DFT results

crystal & functional & result \\
\hline
P6/mmm ThNi2(10-10) on P42/mnm GeO2(100) & r2SCAN+rVV10 & minimum distance across the interface d$_{min}$ 1.88 angstrom; interfacial dipole -1.46 eV \\
cubic PdCu$_3$(110)/orthorhombic ScAlN$_2$(100) [wurtzite (11-20)], fit 4 & r2SCAN+rVV10 & minimum distance across the interface d$_{min}$ 1.86 angstrom; interfacial dipole 2.28 eV \\
α-Al(111)/orthorhombic InOF(100) & r2SCAN+rVV10 & minimum distance across the interface d$_{min}$ 1.75 angstrom; interfacial dipole -1.61 eV \\
Fm-3m Au(110) on R3c BaB2O4(11-20) & r2SCAN+rVV10 & minimum distance across the interface d$_{min}$ 2.14 angstrom; interfacial dipole 1.72 eV \\
TaN(10$\bar{1}$0) (P$\bar{6}$m2)/tetragonal Cu$_2$HgSiTe$_4$(001) & r2SCAN+rVV10 & minimum distance across the interface d$_{min}$ 1.97 angstrom; interfacial dipole 0.781 eV \\
cubic ZnS(100)/cubic Cu$_3$TaS$_4$(100), fit 2 & r2SCAN+rVV10 & minimum distance across the interface d$_{min}$ 2.26 angstrom \\
hexagonal Mg(0001)/rhombohedral BaTiF$_6$(11$\bar{2}$0) & r2SCAN+rVV10 & minimum distance across the interface d$_{min}$ 1.97 angstrom; interfacial dipole -0.710 eV \\
face-centered cubic Ag(111)/zircon-type TbPO$_4$(110) & r2SCAN+rVV10 & minimum distance across the interface d$_{min}$ 2.40 angstrom; interfacial dipole 0.183 eV \\
tetragonal Ni$_3$P(101)/orthorhombic AlTaO$_4$(010) & r2SCAN+rVV10 & minimum distance across the interface d$_{min}$ 1.97 angstrom; interfacial dipole 0.704 eV \\
R-3m NiCl2(0001) on Fd-3m Si(111), fit 2 & r2SCAN+rVV10 & minimum distance across the interface d$_{min}$ 3.37 angstrom \\
Fm-3m ZrB12(100) on Pnma NdRhO3(100) & r2SCAN+rVV10 & minimum distance across the interface d$_{min}$ 1.43 angstrom; interfacial dipole -0.0803 eV \\
hexagonal Ta$_2$AlC(0001)/cubic InSb(111)A & r2SCAN+rVV10 & minimum distance across the interface d$_{min}$ 2.86 angstrom \\
Pm-3m FeNi3(111) on R-3c Al2O3(0001) & r2SCAN+rVV10 & minimum distance across the interface d$_{min}$ 2.09 angstrom; interfacial dipole 0.906 eV \\
orthorhombic perovskite GdGaO$_3$(100)/trigonal SiO$_2$(10$\bar{1}$0), fit 2 & r2SCAN+rVV10 & minimum distance across the interface d$_{min}$ 1.64 angstrom \\
hexagonal MgB$_2$(0001)/cubic ThO$_2$(111) & r2SCAN+rVV10 & minimum distance across the interface d$_{min}$ 1.53 angstrom; interfacial dipole 2.60 eV \\
P-6m2 TaN(10-10) on R3m InGaZnO4(11-20) & r2SCAN+rVV10 & minimum distance across the interface d$_{min}$ 1.91 angstrom; interfacial dipole 1.06 eV \\
face-centered cubic Au(100)/cubic Rb$_2$Te(110), fit 3 & r2SCAN+rVV10 & minimum distance across the interface d$_{min}$ 2.85 angstrom; interfacial dipole 2.52 eV \\
tetragonal WSi$_2$(110)/cubic CaF$_2$(111) & r2SCAN+rVV10 & minimum distance across the interface d$_{min}$ 2.21 angstrom; interfacial dipole 1.14 eV \\
face-centered cubic Pt(100)/tetragonal ThOTe(001) & r2SCAN+rVV10 & minimum distance across the interface d$_{min}$ 2.48 angstrom; interfacial dipole 0.953 eV \\
cubic LaPd$_3$(111)/orthorhombic Li$_2$PdO$_2$(011) & r2SCAN+rVV10 & minimum distance across the interface d$_{min}$ 2.46 angstrom; interfacial dipole 1.18 eV \\
hexagonal AuSn(10$\bar{1}$1)/cubic SrS(100) & r2SCAN+rVV10 & minimum distance across the interface d$_{min}$ 2.51 angstrom; interfacial dipole 1.41 eV \\
delafossite PtCoO$_2$(01$\bar{1}$2)/orthorhombic PbBi$_2$S$_4$(001) & r2SCAN+rVV10 & minimum distance across the interface d$_{min}$ 2.22 angstrom; interfacial dipole 0.447 eV \\
R3m CsGeI3(11-20) on Fd-3m C(110) & r2SCAN+rVV10 & minimum distance across the interface d$_{min}$ 2.08 angstrom \\
P63/mmc Mg(10-10) on Pmc21 InGaN2(100) [wurtzite (11-20)] & r2SCAN+rVV10 & minimum distance across the interface d$_{min}$ 1.99 angstrom; interfacial dipole -0.695 eV \\